With r2SCAN meta-GGA, we obtain for HfGeO4 in I41/a a depth of the self-trapped hole's level of 1.56 eV and a hole self-trapping energy of 0.501 eV.
With r2SCAN meta-GGA, we obtain for NaAlP2S6 in Fdd2 a depth of the self-trapped hole's level of 0.88 eV and a hole self-trapping energy of 0.17 eV.
With r²SCAN+rVV10, we obtain for orthorhombic Y3GaO6 in No. 36 a depth of the self-trapped hole's level of 1.81 eV and a hole self-trapping energy of 0.568 eV.
With r2SCAN meta-GGA, we obtain for monoclinic TlHfF5 in No. 14 a depth of the self-trapped hole's level of 3.16 eV and a hole self-trapping energy of 1.368 eV.
Calculations on rhombohedral CaC2O2N2 in No. 161 with r²SCAN+rVV10 yield a depth of the self-trapped hole's level of 1.21 eV and a hole self-trapping energy of 0.492 eV.
Calculations on paralstonite BaCa(CO3)2 with r2SCAN meta-GGA yield a depth of the self-trapped hole's level of 1.94 eV and a hole self-trapping energy of 0.831 eV.
With r2SCAN meta-GGA, we obtain for monoclinic RbBiSiS4 in No. 14 a depth of the self-trapped hole's level of 1.70 eV and a hole self-trapping energy of 0.34 eV.
Calculations on NaCl-type BaO with r2SCAN meta-GGA yield a depth of the self-trapped hole's level of 1.07 eV, a hole self-trapping energy of 0.15 eV and a depth of the level of a hole self-trapped on O of 1.07 eV.
Calculations on gamma-Y2Si2O7 with r2SCAN meta-GGA yield a depth of the self-trapped hole's level of 2.15 eV and a hole self-trapping energy of 0.797 eV.
With r2SCAN meta-GGA, we obtain for monoclinic BaZr5O11 in No. 14 a depth of the self-trapped hole's level of 2.48 eV and a hole self-trapping energy of 1.031 eV.
Calculations on monoclinic Sb3O2F5 in No. 13 with r²SCAN+rVV10 yield a depth of the self-trapped hole's level of 2.53 eV and a hole self-trapping energy of 1.04 eV.
Calculations on LuAsO4 in I41/amd with r2SCAN meta-GGA yield a depth of the self-trapped hole's level of 1.80 eV, a hole self-trapping energy of 0.60 eV and a depth of the level of a hole self-trapped on O of 1.80 eV.
With r2SCAN meta-GGA, we obtain for cubic ZrW2O8 in No. 198 a depth of the self-trapped hole's level of 2.64 eV and a hole self-trapping energy of 1.039 eV.
With r2SCAN meta-GGA, we obtain for triclinic K3GeO3(NH2) in No. 2 a depth of the self-trapped hole's level of 2.04 eV and a hole self-trapping energy of 0.824 eV.
With r2SCAN meta-GGA, we obtain for double perovskite Ba2YSbO6 a depth of the self-trapped hole's level of 1.51 eV and a hole self-trapping energy of 0.37 eV.
With r2SCAN meta-GGA, we obtain for monoclinic RbPbAsO4 in No. 11 a depth of the self-trapped hole's level of 1.70 eV and a hole self-trapping energy of 0.686 eV.
With r2SCAN meta-GGA, we obtain for Ca4Ta2O9 in P-3c1 a depth of the self-trapped hole's level of 2.32 eV and a hole self-trapping energy of 0.91 eV.
With r²SCAN+rVV10, we obtain for monoclinic C4S2F12 in No. 14 a depth of the self-trapped hole's level of 3.45 eV and a hole self-trapping energy of 1.086 eV.
With r2SCAN meta-GGA, we obtain for rhombohedral Ca3GeN3 in No. 148 a depth of the self-trapped hole's level of 0.74 eV and a hole self-trapping energy of 0.23 eV.
Calculations on cubic LaOF in No. 216 with r2SCAN meta-GGA yield a depth of the self-trapped hole's level of 2.47 eV, a hole self-trapping energy of 1.04 eV and a depth of the level of a hole self-trapped on O of 2.47 eV.
With r2SCAN meta-GGA, we obtain for monoclinic ScSbO4 in No. 14 a depth of the self-trapped hole's level of 1.86 eV and a hole self-trapping energy of 0.744 eV.
Calculations on Ruddlesden-Popper Sr2TiO4 with r2SCAN meta-GGA yield a depth of the self-trapped hole's level of 1.65 eV and a hole self-trapping energy of 0.532 eV.
Calculations on LiBeN in P21/c with r2SCAN meta-GGA yield a depth of the self-trapped hole's level of 0.99 eV and a hole self-trapping energy of 0.067 eV.
Calculations on BaCa2I6 in P-31m with r²SCAN+rVV10 yield a depth of the self-trapped hole's level of 1.71 eV and a hole self-trapping energy of 0.538 eV.
With r²SCAN+rVV10, we obtain for rhombohedral Sr2CuO2Br in No. 166 a depth of the self-trapped hole's level of 1.05 eV and a hole self-trapping energy of 0.47 eV.
Calculations on orthorhombic Na3CuCl4 in No. 31 with r2SCAN meta-GGA yield a depth of the self-trapped hole's level of 1.20 eV and a hole self-trapping energy of 0.58 eV.
Calculations on clinopyroxene MgGeO3 in No. 15 with r2SCAN meta-GGA yield a depth of the self-trapped hole's level of 2.00 eV and a hole self-trapping energy of 0.70 eV.
Calculations on LiBiO3 in Pccn with r2SCAN meta-GGA yield a depth of the self-trapped hole's level of 1.08 eV and a hole self-trapping energy of 0.374 eV.
With r2SCAN meta-GGA, we obtain for orthorhombic CsHoZnSe3 in No. 63 a depth of the self-trapped hole's level of 0.84 eV and a hole self-trapping energy of 0.007 eV.
With r2SCAN meta-GGA, we obtain for X2-Sc2SiO5 a depth of the self-trapped hole's level of 2.43 eV and a hole self-trapping energy of 0.94 eV.
With r2SCAN meta-GGA, we obtain for rhombohedral PbMgO3 in No. 161 a depth of the self-trapped hole's level of 1.13 eV and a hole self-trapping energy of 0.284 eV.
Calculations on SrCa(CO3)2 in Pmc21 with r2SCAN meta-GGA yield a depth of the self-trapped hole's level of 2.29 eV and a hole self-trapping energy of 0.973 eV.